Computed values

- MgAu5Ag2 (C2/m), neutral Mg monovacancy (V_Mg), 32-atom supercell: r²SCAN+SOC density of electronic states g(E) within roughly 0.4 eV on either side of the Fermi level 0.291 states/eV per atom
- PtNiGe2 (P21/m), (010) surface, 9.0 Å film: DFT-HSE06 (remark: doubtful: it includes the strain energy of another functional's geometry) E_surf 1.50 J/m²
- MgCdZnTe3 (Imm2), (010) surface, 8.9 Å film: DFT-HSE06 electron affinity 3.32 eV
- BPSe4 (I-4): PET-OMat-S (machine-learned potential) shear modulus (VRH average) 23.93 GPa, isotropic Young's modulus in the Voigt–Reuss–Hill (VRH) scheme 54.79 GPa, stiffness matrix element C11 53.49 GPa, stiffness matrix element C12 1.92 GPa, stiffness matrix element C13 16.38 GPa, stiffness matrix element C33 58.69 GPa